Computed values

| formula | symmetry | system | method | result |
|---|---|---|---|---|
| TiVGe4 | F222, orthorhombic | -2.4% biaxial strain in the (001) plane | RPBE | DOS near EF (about ±0.2 eV) 0.378 states/eV per atom |
| LiIn | R-3m | - | LAK | DOS near EF (about ±0.2 eV) 0.417 states/eV per atom; mean Fermi speed 9.745 10⁵ m/s |